DFT results

We ran PBEsol on cubic tantalum diselenide in Pa-3 and found that its mean density of states in a window of roughly ±0.4 eV centred on EF is 0.991 states/eV per atom.

When trigonal TaCrCN in P3m1 (same cell size and shape as TaMoCN) is calculated with r²SCAN, the mean density of states in a window of roughly ±0.2 eV centred on EF is 0.497 states/eV per atom and the avg. Fermi velocity vF is 2.206 10⁵ m/s.

When L21 ZrCu2Al is calculated with PBEsol, the mean density of states in a window of roughly ±0.2 eV centred on EF is 0.306 states/eV per atom and the avg. Fermi velocity vF is 7.345 10⁵ m/s.

We ran PBEsol on Al4HfTiO10 in Amm2 (-1.2% biaxial strain in the (001) plane) and found that its hole conductivity effective mass (directional harmonic mean) is 0.994 m_0, its total energy per atom referenced to zero strain is 3.852 meV per atom and its direction-averaged in-plane stress σip (positive for tension) is -4.593 GPa.